{"formula": "MgBeSe2", "sg": "I-42d", "xc": "hybrid DFT (HSE06)", "volume [Å³ per atom]": 21.2}